Crystal; System; Theory; Remark; Thickness coupling coefficient kt² [%]
wurtzite-structure Al0.67Sc0.33N containing 8.33 at.% zinc and 8.33 at.% silicon relative to total cations; 0 GPa, Al24Sc16Si4Zn4N48 quasirandom supercell, single configuration; HSE06; the same calculation in r2SCAN+rVV10 missed its lab check; 19.8
wurtzite-structure AlN with an overall cation-site La fraction of 8.33% and the dopants placed only in every other basal plane; Al44La4N48 cell at its equilibrium lattice parameters; r2SCAN; the same calculation in r2SCAN+rVV10 missed its lab check; 4.2
wurtzite BeO containing 16.7 at.% magnesium relative to total cations; 0 GPa, Be40Mg8O48 quasirandom supercell, single configuration; r2SCAN; not checked against measurements; 3.3
wurtzite Al0.75Sc0.25N containing 33.3 at.% gallium relative to total cations; 0 GPa, Al20Ga16Sc12N48 quasirandom supercell, single configuration; PBEsol; the same calculation in r2SCAN+rVV10 missed its lab check; 11.1
wurtzite AlN with In on 8.33% of the cation sites and La on 8.33% of the cation sites; stress-free, one quasi-random Al40In4La4N48 cell; HSE06; the same calculation in r2SCAN+rVV10 missed its lab check; 6.1
wurtzite-structure AlN containing 25 at.% calcium and 12.5 at.% tantalum relative to total cations; 0 GPa, Al30Ca12Ta6N48 quasirandom supercell, single configuration; r2SCAN+rVV10; this method missed its lab check; 22.0
wurtzite AlN with Sc on 41.7% of the cation sites; (0001) film at -3% biaxial strain, one quasi-random Al28Sc20N48 cell; r2SCAN+rVV10; this method missed its lab check; 9.1
wurtzite Al0.75Sc0.25N containing 2.08 at.% lanthanum relative to total cations; 0 GPa, Al35Sc12LaN48 quasirandom supercell, single configuration; r2SCAN; the same calculation in r2SCAN+rVV10 missed its lab check; 14.1
wurtzite Al0.75Sc0.25N containing 16.7 at.% gallium relative to total cations; (0001) layer biaxially strained by 0%, one Al28Sc12Ga8N48 quasirandom cell, no configurational averaging; PBEsol; the same calculation in r2SCAN+rVV10 missed its lab check; 13.9
wurtzite ZnO containing 16.7 at.% magnesium relative to total cations; (0001) layer biaxially strained by 0%, one Zn40Mg8O48 quasirandom cell, no configurational averaging; PBEsol; not checked against measurements; 8.7
wurtzite-structure ZnO containing 16.7 at.% lithium and 16.7 at.% aluminum relative to total cations; 0 GPa, Zn32Li8Al8O48 quasirandom supercell, single configuration; PBEsol; not checked against measurements; 9.0
wurtzite GaN containing 50 at.% indium relative to total cations; 0 GPa, Ga24In24N48 quasirandom supercell, single configuration; HSE06; not checked against measurements; 3.1
wurtzite Al0.75Sc0.25N containing 8.33 at.% boron relative to total cations; (0001) layer biaxially strained by -2%, one Al32Sc12B4N48 quasirandom cell, no configurational averaging; LDA; the same calculation in r2SCAN+rVV10 missed its lab check; 11.7
wurtzite Al0.83Sc0.17N containing 2.08 at.% indium relative to total cations; 0 GPa, Al39Sc8InN48 quasirandom supercell, single configuration; HSE06; the same calculation in r2SCAN+rVV10 missed its lab check; 11.8
wurtzite-structure GaN containing 16.7 at.% zinc and 16.7 at.% zirconium relative to total cations; (0001) layer biaxially strained by -2%, one Ga32Zn8Zr8N48 quasirandom cell, no configurational averaging; LDA; not checked against measurements; 4.7
wurtzite-structure ZnO containing 16.7 at.% lithium and 16.7 at.% boron relative to total cations; 0 GPa, Zn32Li8B8O48 quasirandom supercell, single configuration; LDA; not checked against measurements; 9.0
wurtzite-structure AlN containing 8.33 at.% calcium and 8.33 at.% titanium relative to total cations; (0001) layer biaxially strained by +3%, one Al40Ca4Ti4N48 quasirandom cell, no configurational averaging; LDA; the same calculation in r2SCAN+rVV10 missed its lab check; 25.3
wurtzite-structure GaN containing 16.7 at.% zinc and 16.7 at.% titanium relative to total cations; (0001) layer biaxially strained by 0%, one Ga32Zn8Ti8N48 quasirandom cell, no configurational averaging; PBEsol; not checked against measurements; 2.4
wurtzite Al0.75Sc0.25N with B on 12.5% of the cation sites; stress-free, one quasi-random Al30Sc12B6N48 cell; HSE06; the same calculation in r2SCAN+rVV10 missed its lab check; 22.0
wurtzite-structure Al0.67Sc0.33N containing 2.08 at.% calcium and 2.08 at.% silicon relative to total cations; 0 GPa, Al30Sc16SiCaN48 quasirandom supercell, single configuration; r2SCAN; the same calculation in r2SCAN+rVV10 missed its lab check; 19.6
wurtzite-structure GaN containing 12.5 at.% lithium and 12.5 at.% phosphorus relative to total cations; 0 GPa, Ga36Li6P6N48 quasirandom supercell, single configuration; r2SCAN; not checked against measurements; 0.2
wurtzite Al0.75Sc0.25N containing 8.33 at.% lanthanum relative to total cations; (0001) layer biaxially strained by -1%, one Al32Sc12La4N48 quasirandom cell, no configurational averaging; LDA; the same calculation in r2SCAN+rVV10 missed its lab check; 14.8
wurtzite-structure AlN containing 25 at.% zinc and 25 at.% zirconium relative to total cations; 0 GPa, Al24Zn12Zr12N48 quasirandom supercell, single configuration; r2SCAN; the same calculation in r2SCAN+rVV10 missed its lab check; 17.4
wurtzite GaN containing 8.33 at.% lutetium relative to total cations; (0001) layer biaxially strained by -2%, one Ga44Lu4N48 quasirandom cell, no configurational averaging; PBEsol; not checked against measurements; 1.0
wurtzite-structure AlN containing 4.17 at.% strontium and 4.17 at.% germanium relative to total cations; 0 GPa, Al44Sr2Ge2N48 quasirandom supercell, single configuration; r2SCAN; the same calculation in r2SCAN+rVV10 missed its lab check; 6.0
wurtzite ZnO containing 25 at.% beryllium relative to total cations; (0001) layer biaxially strained by -3%, one Zn36Be12O48 quasirandom cell, no configurational averaging; PBEsol; "not checked against measurements; functionals disagree widely"; 0.2
wurtzite-structure AlN containing 25 at.% magnesium and 12.5 at.% tantalum relative to total cations; (0001) layer biaxially strained by 0%, one Al30Mg12Ta6N48 quasirandom cell, no configurational averaging; r2SCAN+rVV10; this method missed its lab check; 15.4
wurtzite AlN with 2.08% of the anions replaced by P; Al48PN47 cell at its equilibrium lattice parameters; HSE06; the same calculation in r2SCAN+rVV10 missed its lab check; 7.0
wurtzite ZnO with Na on 4.17% of the cation sites and Y on 4.17% of the cation sites; stress-free, one quasi-random Zn44Na2Y2O48 cell; PBEsol; not checked against measurements; 10.6
wurtzite GaN with B on 16.7% of the cation sites; (0001) film at +1% biaxial strain, one quasi-random Ga40B8N48 cell; r2SCAN; "not checked against measurements; linear only in small fields; linear only in small strains; functionals disagree widely"; 0.0
wurtzite Al0.75Sc0.25N containing 16.7 at.% gallium relative to total cations; 0 GPa, Al28Sc12Ga8N48 quasirandom supercell, single configuration; LDA; the same calculation in r2SCAN+rVV10 missed its lab check; 15.0
wurtzite BeO containing 25 at.% magnesium relative to total cations; 0 GPa, Be36Mg12O48 quasirandom supercell, single configuration; r2SCAN; not checked against measurements; 5.8